non-crystalline In-Zn oxide of metal composition In:Zn = 2:1, O atom (bonded to 3 In; 2.77 Å from the defect) at an O vacancy holding two H (charge 0; as two H on metals; the missing O was bonded to 2 In and 2 Zn; nearest metals Zn at 2.1 Å, In at 2.3 Å, In at 2.5 Å, In at 3.0 Å and Zn at 3.3 Å); LAK on r2SCAN geometries (remark: such values missed their lab check; a learned potential made the glass; includes a lasting rearrangement of the glass); nuclear quadrupole coupling constant C_Q of ¹⁷O: 4.58 MHz
non-crystalline In–Ga–Zn oxide with [In]:[Ga]:[Zn] = 1:4:1, O atom (bonded to 2 Ga and 1 Zn at 1.85 to 1.99 Å), melt-quench model no. 8, without defects; HSE06 on r2SCAN geometries (remark: such values missed their lab check; a learned potential made the glass); nuclear quadrupole coupling constant C_Q of ¹⁷O: 5.77 MHz
non-crystalline Ga-Zn oxide of metal composition Ga:Zn = 5:1, O atom (bonded to 3 Ga at 1.86 to 1.98 Å), melt-quench model no. 4, without defects; r2SCAN (remark: such values missed their lab check; a learned potential made the glass); nuclear quadrupole coupling constant C_Q of ¹⁷O: 6.10 MHz; electric field gradient asymmetry parameter: 0.05
non-crystalline In–Ga–Zn oxide with [In]:[Ga]:[Zn] = 1:3:6, O atom (bonded to 2 In and 2 Zn; 2.61 Å from the defect) at an O vacancy holding one H (charge +1; as H on metal; the missing O was bonded to 3 In and 1 Zn; nearest metals In at 2.2 Å, In at 2.5 Å, Zn at 2.5 Å, In at 2.5 Å and In at 3.0 Å); HSE06 on r2SCAN geometries (remark: such values missed their lab check; a learned potential made the glass); nuclear quadrupole coupling constant C_Q of ¹⁷O: 2.80 MHz
amorphous Ga2O3 (a-Ga2O3), O atom (bonded to 3 Ga; 3.26 Å from the defect) at interstitial H (charge -1; as a hydroxyl; nearest metals Ga at 2.4 Å, Ga at 2.4 Å, Ga at 2.6 Å, Ga at 2.6 Å and Ga at 2.6 Å); LAK on r2SCAN geometries (remark: such values missed their lab check; a learned potential made the glass; metals trap two of the electrons; includes a lasting rearrangement of the glass); nuclear quadrupole coupling constant C_Q of ¹⁷O: 4.77 MHz
amorphous Ga-Zn oxide (Ga:Zn = 1:2), O atom (bonded to 1 Ga and 3 Zn; 3.04 Å from the defect) at interstitial H (charge -1; as H on metal; nearest metals Zn at 1.6 Å, Zn at 1.7 Å, Zn at 2.0 Å, Zn at 2.7 Å and Zn at 3.4 Å); LAK on r2SCAN geometries (remark: such values missed their lab check; a learned potential made the glass; usually not the lowest form at this charge); nuclear quadrupole coupling constant C_Q of ¹⁷O: -3.32 MHz
non-crystalline In–Ga–Zn oxide with [In]:[Ga]:[Zn] = 1:3:2, O atom (bonded to 1 In, 2 Ga and 1 Zn; to 1 In and 2 Ga without the defect; 3.36 Å from the defect) at an O vacancy (charge +2; the missing O was bonded to 3 Ga; nearest metals Ga at 1.9 Å, Ga at 2.1 Å, Ga at 2.4 Å, Ga at 3.3 Å and Ga at 3.3 Å); LAK on r2SCAN geometries (remark: such values missed their lab check; a learned potential made the glass; includes a lasting rearrangement of the glass); nuclear quadrupole coupling constant C_Q of ¹⁷O: 1.99 MHz
amorphous In-Zn oxide (In:Zn = 1:1), O atom (bonded to 3 In and 1 Zn at 2.03 to 2.54 Å), defect-free, quenched sample 5; HSE06 on r2SCAN geometries (remark: such values missed their lab check; a learned potential made the glass); nuclear quadrupole coupling constant C_Q of ¹⁷O: 3.08 MHz